Simulation summary

Crystal  Space group  Case  Method  Remark  Nearest-neighbour W–As distance, charge state 0 [Å]  Displacement of W from the lattice site in charge state 0 [Å]  Nearest-neighbour W–As distance, charge state -1 [Å]  Displacement of W from the lattice site in charge state -1 [Å]
ordered In0.25Al0.75As  P-43m, no. 215  tungsten atom occupying an indium lattice site (W_In), an ordered alloy  r²SCAN  this charge state isn't settled  2.51  0.07  2.46  0.00